{"formula": "CsNa2H3", "sg": "#71", "xc": "SevenNet-l3i5 (machine-learned potential)", "polycrystalline shear modulus in the Voigt-Reuss-Hill approximation [GPa]": 10.53, "Hill Young's modulus EH [GPa]": 26.66, "isotropic Poisson ratio (VRH)": 0.265, "longitudinal sound speed in the polycrystalline material [km s⁻¹]": 3.667, "transverse elastic wave velocity in the polycrystal [km s⁻¹]": 2.073, "Debye temperature (elastic) [K]": 250.7}
{"formula": "ReGaSi (110)", "sg": "#129", "case": "film thickness 11.2 Å", "xc": "HSE06", "calculated band gap Eg [eV]": 0.00}
{"formula": "Sr2Ir2CuSi3", "sg": "Amm2", "case": "neutral O interstitial, 32-atom cell", "xc": "r2SCAN", "DOS within ~0.4 eV of EF [states/eV per atom]": 0.356}
{"formula": "NbWSe2Te2", "sg": "#156", "case": "vanadium incorporated on the Nb sublattice (next to 3 Se and 3 Te), doped with 25% vanadium", "xc": "rev-vdW-DF2", "remark": "doubtful", "net spin magnetization integrated over the cell [Bohr magnetons]": 1.121}